Simulation summary

formula, symmetry, theory, result
monoclinic GaAu11La, "C2/m, monoclinic", r2SCAN, E_form -0.28 eV atom⁻¹
CsCuS4, P212121, r2SCAN+rVV10 shifted to the HSE06 gap, static index of refraction (electronic only) 2.29; optical permittivity ε_opt 5.25; real part of the complex refractive index at 589 nm 2.47; long-wavelength refractive-index anisotropy 0.498; optical birefringence at 589 nm 0.668; Abbe number 7.2
trigonal CrMgF6, "P312, trigonal", r2SCAN+U shifted to the HSE06 gap, lowest photon energy with direct absorption coefficient α_dir ≥ 1 μm⁻¹ 3.21 eV; theoretical absorption onset relative to the band gap 0.08 eV; lowest photon energy with direct absorption coefficient α_dir ≥ 10 μm⁻¹ 4.74 eV; direct optical absorption coefficient α at λ = 589 nm 0.00 per μm; ideal solar conversion efficiency of a 0.5 micron thick PV cell without phonon-assisted absorption 1.5 %
orthorhombic PbCN2, "Pnma, orthorhombic", r2SCAN+rVV10 shifted to the HSE06 gap, static index of refraction (electronic only) 2.38; optical permittivity ε_opt 5.68; real part of the complex refractive index at 589 nm 2.53; long-wavelength refractive-index anisotropy 0.648; optical birefringence at 589 nm 0.777; lowest photon energy with direct absorption coefficient α_dir ≥ 1 μm⁻¹ 2.97 eV
monoclinic C9H3N3, "P21, monoclinic", r2SCAN+rVV10, electron effective mass 2.30 m_0
tetragonal Ir3NiY2Ge4, "P-4m2, tetragonal", r2SCAN, Ir–Ge nearest-neighbor distance 2.42 Å; Ni–Ge nearest-neighbor distance 2.45 Å; Y–Ir nearest-neighbor distance 3.16 Å
hexagonal Sc, "P63/mmc, hexagonal", r2SCAN, CIELAB lightness L* 75; color coordinate a* 3; yellowness (b*) -1; CIELAB chroma 3
monoclinic Na2Ba2B10O19H2, "C2, monoclinic", r2SCAN, electron effective mass me* along the b direction 0.56 m_0; electron effective mass me* at 9° to [101] 0.68 m_0; electron effective mass me* at 3° to [10−1] 0.78 m_0
tetragonal Sn2AgPtBa, "P4/nmm, tetragonal", r2SCAN, CIELAB lightness L* 80; color coordinate a* -3; yellowness (b*) 15; CIELAB chroma 16
tetragonal Al3GaAu4Ca2, "P-4m2, tetragonal", r2SCAN, interband ε2 at 3 eV 5.2; interband ε2 at 5 eV 5.3
orthorhombic Pu2CoCsS4, "Cmcm, orthorhombic", HSE06, theoretical direct gap Eg^dir 0.70 eV
tetragonal Ni4BP, "P4/mmm, tetragonal", r2SCAN, theoretical Eg 0.00 eV